crystal, space group, case, method, result
ordered Zn2AsI0.5Br0.5, "I-4, No. 82", +1.6% biaxial strain in the (100) plane, evGW0@r2SCAN, theoretical smallest direct gap 2.423 eV
Ni5Cu, "P4/mmm, No. 123", -, BLYP, formation enthalpy 0.01 eV/atom
LuBiO4, "C2/c, No. 15", -, DFT-PBEsol, volume per atom 12.6 Å³/atom
V3Cr4W5, "Imm2, No. 44", -, SevenNet-0 (machine-learned potential), Voigt–Reuss–Hill shear modulus 42.24 GPa; Young's modulus E in the Hill approximation 120.9 GPa; frequency of the highest optical mode at Γ in the computed cell 235.7 1/cm; formation energy referenced to the Fm-3m phases of VW3 and VCr3 -56.16 meV per atom; Hill-averaged Poisson ratio 0.431; longitudinal wave speed c_L in a polycrystal 5.242 km/s